Calculated properties

Calculations on H on C's site in 3C-SiC in F-43m (neutral, 1 unpaired electron, H relaxed off the site, 1e20 defects/cm³) with PBEsol (partly with r²SCAN force constants) + T-matrix and Boltzmann transport (remark: the same calculation in r2SCAN missed its lab check; leaves out scattering by the defect's spin or reorientation; from a small supercell, whose images affect the defect strongly) yield a mean phonon relaxation rate due to defect scattering at 2 THz of 0.99 ns⁻¹, a mean phonon relaxation rate due to defect scattering at 3 THz of 7.2 ns⁻¹, a mean phonon relaxation rate due to defect scattering at 4 THz of 54 ns⁻¹, a mean phonon relaxation rate due to defect scattering at 6 THz of 210 ns⁻¹, a mean phonon relaxation rate due to defect scattering at 8 THz of 160 ns⁻¹ and a mean phonon relaxation rate due to defect scattering at 12 THz of 130 ns⁻¹.
Calculations on As on the Ga site in monoclinic gallium(III) oxide (1×10²⁰ defects per cm³ on octahedral gallium sites, each of charge +2, ignoring scattering by free electrons and holes) with r²SCAN + T-matrix and Boltzmann transport (remark: this method missed its lab check on dopants that give free carriers; the defect's scattering is probably a little low) yield a mean phonon relaxation rate due to defect scattering at 1.5 THz of 0.74 ns⁻¹, a mean phonon relaxation rate due to defect scattering at 2 THz of 4.0 ns⁻¹, a mean phonon relaxation rate due to defect scattering at 3 THz of 16 ns⁻¹, a mean phonon relaxation rate due to defect scattering at 4 THz of 49 ns⁻¹ and a mean phonon relaxation rate due to defect scattering at 6 THz of 61 ns⁻¹.